First-principles data

Formula & Symmetry & System & Theory & Remark & Lowest principal value of the saddle's elastic dipole less the ground state's orientation average (positive if it expands the crystal) [eV] & Middle principal value of the saddle's elastic dipole less the ground state's orientation average (positive if it expands the crystal) [eV] & Highest principal value of the saddle's elastic dipole less the ground state's orientation average (positive if it expands the crystal) [eV] \\
\hline
3C-SiC & No. 216 & migration of the Co interstitial, path: the lowest for long-range travel, charge 0 & PBEsol & not checked against measurements & -4.6 & 11.3 & 11.4 \\
periclase (MgO) & - & migration of the Cu interstitial, path: the lowest for long-range travel, charge +1 & r²SCAN & not checked against measurements & -11.8 & 3.1 & 12.3 \\
indium gallium zinc oxide InGaZnO$_4$ & No. 10 & migration of the N interstitial, with its cations ordered, path: the lowest for long-range travel along one line, charge -1 & HSE06 & a rival form or path lies close; not checked against measurements & -4.7 & -3.4 & 4.8 \\
wurtzite GaN & - & migration of the Pd interstitial, path: the lowest for long-range travel within one plane, charge +2 & HSE06 & a change of spin could lower the barrier; a rival form or path lies close; the supercell may bias an open shell's anisotropy; not checked against measurements & 1.0 & 4.8 & 7.9 \\
Ag & Fm-3m & Ni migration by the vacancy mechanism, path: the lowest for long-range travel, on Ag's site, paired with a vacancy of Ag & RPBE & a rival form or path lies close; the same calculation in PBEsol missed its lab check & -0.1 & 1.1 & 4.7 \\
diamond-cubic Ge & Fd-3m & Ta migration by the interstitial mechanism, path: the lowest for long-range travel, charge +2 & PBEsol & the same calculation in r2SCAN missed its lab check & 5.3 & 5.3 & 9.2 \\
Rh & Fm-3m & Pt migration by the vacancy mechanism, path: the lowest for long-range travel, on Rh's site, paired with a vacancy of Rh & r²SCAN & a rival form or path lies close; the same calculation in PBEsol missed its lab check & -0.7 & 2.7 & 13.8 \\
beta-Si3N4 & P63/m & O migration by the vacancy mechanism, path: the lowest for long-range travel along one line, on N's site, paired with a vacancy of N, charge +2 & r²SCAN & a rival form or path lies close; the pair may not be bound; not checked against measurements & -6.3 & 3.1 & 18.7 \\
monoclinic Ga$_2$O$_3$ & - & migration of the N interstitial, path: the lowest for long-range travel along one line, charge +3 & PBEsol & a rival form or path lies close; not checked against measurements & -3.2 & -2.4 & 6.0 \\
α-Al$_2$O$_3$ & No. 167 & O-vacancy-assisted migration of O-site Cl, path: the lowest for long-range travel within one plane, charge +1 & r²SCAN & a rival form or path lies close; a doubtful electronic state; not checked against measurements & -1.2 & 11.3 & 13.9 \\
hcp Co & P63/mmc & Mo migration by the vacancy mechanism, path: the lowest for long-range travel, on Co's site, paired with a vacancy of Co & PBEsol & a rival form or path lies close; the same calculation in RPBE missed its lab check & -2.0 & 4.4 & 7.1 \\
rock-salt TiN & Fm-3m & Ag migration by the vacancy mechanism, path: the lowest for long-range travel, on Ti's site, paired with a vacancy of Ti & r²SCAN & a rival form or path lies close; not checked against measurements & 1.3 & 8.9 & 20.9 \\
Cu & Fm-3m & Mn migration by the vacancy mechanism, path: the lowest for long-range travel, on Cu's site, paired with a vacancy of Cu & RPBE & a rival form or path lies close; the same calculation in PBEsol missed its lab check & -0.7 & -0.1 & 5.1 \\
monoclinic ZrO2 & P21/c & He migration by the interstitial mechanism, path: the lowest for long-range travel within one plane, charge 0 & r²SCAN & not checked against measurements & 0.9 & 6.8 & 9.6 \\
A-La$_2$O$_3$ & - & migration of the P interstitial, path: the lowest for long-range travel within one plane, charge -1 & PBEsol & not checked against measurements & -11.3 & -6.1 & 11.4 \\
C-type Y$_2$O$_3$ & - & O-vacancy-assisted migration of O-site Cl, path: the lowest for long-range travel, charge +3 & HSE06 & a rival form or path lies close; not checked against measurements & -0.6 & 3.6 & 13.3 \\
ZrSiO4 & I41/amd & Cu migration by the interstitial mechanism, path: the lowest for long-range travel along one line, charge +1 & HSE06 & not checked against measurements & -0.4 & 0.6 & 0.7 \\
hafnium zirconium oxide HfZrO$_4$ & No. 7 & migration of the As interstitial, an ordered alloy, path: the lowest for long-range travel along one line, charge -1 & r²SCAN & a rival form or path lies close; not checked against measurements & -18.1 & -1.6 & 7.1 \\
α-quartz SiO$_2$ & No. 154 & migration of the P interstitial, path: the lowest for long-range travel along one line, charge -1 & PBEsol & a rival form or path lies close; not checked against measurements & -8.6 & -5.1 & 2.1 \\
zinc-blende GaP & - & migration of the Na interstitial, path: the lowest for long-range travel, charge +1 & HSE06 & a rival form or path lies close; not checked against measurements & -3.9 & 6.0 & 6.0 \\
bixbyite In$_2$O$_3$ & No. 206 & migration of the Cu interstitial, path: the lowest for long-range travel, charge +2 & PBEsol & a rival form or path lies close; the supercell may bias an open shell's anisotropy; not checked against measurements & 3.0 & 4.0 & 6.8 \\
wurtzite ZnO & P63mc & Be migration by the interstitial mechanism, path: the lowest for long-range travel within one plane, charge +2 & r²SCAN & not checked against measurements & -6.2 & -1.4 & -0.1 \\
C & No. 227 & migration of the Ag interstitial, path: the lowest for long-range travel, charge +1 & PBEsol & the same calculation in r2SCAN missed its lab check & -33.2 & -0.9 & 35.7 \\
Si-I & - & migration of the S interstitial, path: the lowest for long-range travel, charge 0 & HSE06 & the same calculation in r2SCAN missed its lab check & -9.5 & -3.1 & 11.3 \\
body-centered cubic W & - & W-vacancy-assisted migration of W-site Ge, path: the lowest for long-range travel & PBEsol & this method missed its lab check & -5.7 & 3.1 & 3.3 \\
ferroelectric orthorhombic HfO$_2$ & - & migration of the Mn interstitial, path: the lowest for long-range travel along one line, charge 0 & r²SCAN & a change of spin could lower the barrier; a rival form or path lies close; the supercell may bias an open shell's anisotropy; not checked against measurements & -2.8 & 6.3 & 17.3 \\
zinc-blende SiGe & No. 216 & migration of the Co interstitial, an ordered alloy, path: the lowest for long-range travel, charge +1 & r²SCAN & a rival form or path lies close; not checked against measurements & 1.3 & 1.5 & 3.5 \\
wurtzite AlN & P63mc & Na migration by the interstitial mechanism, path: the lowest for long-range travel within one plane, charge +1 & PBEsol & depends on the cell's size; not checked against measurements & -0.8 & -0.6 & 15.1 \\
cuprite (Cu$_2$O) & - & migration of the Na interstitial, path: the lowest for long-range travel, charge +1 & PBEsol & not checked against measurements & -4.0 & -3.7 & 1.7 \\
zinc-blende GaAs & - & migration of the Na interstitial, path: the lowest for long-range travel, charge +1 & r²SCAN & this method missed its lab check & -3.1 & 5.3 & 5.3 \\
rutile SnO$_2$ & - & migration of the Cl interstitial, path: the lowest for long-range travel along one line, charge +1 & r²SCAN & a rival form or path lies close; not checked against measurements & -14.8 & -9.1 & 18.1 \\
fluorite-type CoSi$_2$ & - & Co-vacancy-assisted migration of Co-site Cu, path: the lowest for long-range travel & RPBE & a rival form or path lies close; not checked against measurements & 2.5 & 5.7 & 7.6 \\